First-principles data

formula	theory	remark	result
CaPtO3(010) (Cmcm)/CuBS2(110) (I-42d) stack	r2SCAN+rVV10 with HSE06 band edges	-	valence band offset ΔE_v (positive if lower in CuBS2) -0.63 eV; conduction band offset ΔE_c (positive if lower in CuBS2) -0.26 eV
NiAs(10-10) (P6_3/mmc) on La2Zr2O7(110) (Fd-3m)	r2SCAN+rVV10	-	minimum distance across the interface d_min 1.80 Å; interface dipole Δ 1.57 eV
Ba2ZnAs2(110) (Ibam)/MgF2(110) (P4_2/mnm) stack	r2SCAN+rVV10 with HSE06 band edges	-	valence band offset ΔE_v (positive if lower in MgF2) 8.09 eV; conduction band offset ΔE_c (positive if lower in MgF2) -0.43 eV
HfO2(101) (P4_2/nmc) covered by PtSe2(0001) (P-3m1)	r2SCAN+rVV10 with HSE06 band edges	this method failed a lab check: a barrier's change between two metals on one substrate	electron Schottky barrier 3.39 eV; hole Schottky barrier 2.91 eV
Ti(0001) bonded to MoSi2(001)	r2SCAN+rVV10	this method failed its lab check	work of separation W_sep 4.67 J m-2; min(W_sep, 2γ_metal) 4.67 J m-2
a-SiO2/largely crystalline HfO2 with a layer of (Al,Po)O_x, Al:Po = 75:25	r2SCAN with HSE06's opening	a learned potential made the glass	theoretical band gap E_g of the slab 3.987 eV
Pt(111) bonded to BaO(001)	r2SCAN+rVV10	-	interface spacing 2.37 Å
AlGaAs2(001)/TaNi3 interface	r2SCAN with HSE06 band edges	this method failed its lab check	electron Schottky barrier 0.96 eV; hole Schottky barrier 0.78 eV
P63/mmc Sr(0001) on R-3m PtCoO2(0001)	r2SCAN+rVV10	-	work of separation W_sep 4.62 J m-2; minimum distance across the interface d_min 2.23 Å; ΔΦ (Sr relative to PtCoO2) -5.10 eV
amorphous Al1O0.33N0.78 on InAs	r2SCAN with hybrid band edges	a learned potential made the glass; this method failed its lab check	conduction-band offset ΔE_c (Al1O0.33N0.78 relative to InAs) 2.73 eV; valence-band offset ΔE_v (hole barrier) 1.398 eV
Cd(0001) bonded to B-ended HfB2(0001)	r2SCAN+rVV10	-	work of separation W_sep 2.20 J m-2; min(W_sep, 2γ_metal) 0.92 J m-2; Young contact angle θ_Y 0 deg; interface spacing 2.32 Å
Ta3SeI7 bilayer	r2SCAN+rVV10	-	ideal work of separation 0.274 J m-2; interlayer sliding stiffness 12.1 GPa/nm; van der Waals gap (nucleus to nucleus) 3.159 Å
ZnSnSb2(100) (I-42d)/CdZnTe2(001) (P-4m2) [zincblende (100)] stack, lattice match 3	r2SCAN+rVV10 with HSE06 band edges	not checked against measurements	valence band offset ΔE_v (positive if lower in CdZnTe2) 0.58 eV; conduction band offset ΔE_c (positive if lower in CdZnTe2) -0.59 eV
P-4m2 InGaSb2(100) [zincblende (110)] on Pnma LaFeO3(100)	r2SCAN+rVV10	-	work of separation W_sep 0.80 J m-2; minimum distance across the interface d_min 1.91 Å; interface dipole Δ 0.64 eV
Pnma Cr3C2(001) on Pa-3 RuS2(100)	r2SCAN+rVV10 with HSE06 band edges	this method failed a lab check: a barrier's change between two metals on one substrate	electron Schottky barrier 0.00 eV; hole Schottky barrier 1.74 eV
Pb0.5Ba0.5HfO3/YLu0.5In0.5O3 heterojunction, (001) orientation, at the in-plane lattice constant of PbSnO3	a dielectric-dependent hybrid+SOC	-	valence band offset ΔE_v (positive if lower in YLu0.5In0.5O3) 0.101 eV; theoretical band gap of Pb0.5Ba0.5HfO3 4.044 eV; theoretical band gap of YLu0.5In0.5O3 5.752 eV